DFT results

Compound  Symmetry  System  Functional  Remark  Result  measured
trigonal CaVZnF6  P312, trigonal  (0001) in-plane biaxial strain of +3.6%  PBEsol+SOC  -  total magnetic moment per atom 0.33 μB/atom  -
KNaPb2Br6  R3  -  BEEF-vdW  doubtful  conduction-band effective mass 0.74 m₀  -
triclinic SrInF5  P-1, triclinic  -  DFT-PBEsol  -  volume per atom 15.8 Å³/atom  -
hexagonal LiBeP  P6_3/mmc, hexagonal  -  DFT-r2SCAN  -  theoretical density 2.247 g/cm^3; average nearest-neighbor distance ⟨d_NN⟩ 2.378 Å; unit-cell edge length a 3.918 Å; unit-cell edge length c 5.217 Å; mean distance between the beryllium site and the 12 closest atoms 2.611 Å  LiBeP (anti-PbFCl type, P4/nmm): density = 1.98 g/cm³
LN-type ZnTiO3  -  [1-100] axis strained uniaxially by -0.8%  DFT-r2SCAN  -  volume per atom 10.2 Å³/atom  -
rhombohedral SrCaO2  R-3m, rhombohedral  -  DFT-PBEsol  -  C13 60.43 GPa; C33 192.4 GPa; C44 70.68 GPa; Poisson's ratio (Voigt–Reuss–Hill average) 0.234; polycrystalline longitudinal sound velocity 6.618 km/s; speed of sound (shear waves, polycrystal) 3.901 km/s  -
trigonal YZrSnC  P-3m1, trigonal  using the ScZrSnC cell parameters  WC  -  density of states within about 0.2 eV of the Fermi energy 0.355 states/eV per atom  -
orthorhombic Eu2Au4ZnGaIn2  C222, orthorhombic  -  DFT-PBEsol  -  theoretical density 11.09 g/cm^3; average nearest-neighbor distance ⟨d_NN⟩ 2.818 Å; unit-cell edge length a 5.933 Å; cell length b 12.33 Å; unit-cell edge length c 5.964 Å; mean distance between the europium site and the 16 closest atoms 3.498 Å  -
CaAgRhH6  F-43m  -  DFT-HSE06  -  calculated smallest valence-to-conduction band gap at the same k-point 4.642 eV  -
trigonal Be3CdZn2Te6  P3m1, trigonal  -  DFT-r2SCAN  -  volume per atom 26.6 Å³/atom  -
cubic NiCuTe  F-43m, cubic  P = 20 GPa  DFT-PBEsol  -  density of states within about 0.2 eV of the Fermi energy 0.411 states/eV per atom; mean Fermi speed 7.318 10⁵ m/s  -
orthorhombic Cu2HgSnS2Te2  Fmm2, orthorhombic  -  DFT-PBEsol  -  density of states within about 0.4 eV of the Fermi energy 0.193 states/eV per atom; largest normal-mode wavenumber at the simulation cell's Brillouin-zone center 282.9 cm⁻¹  -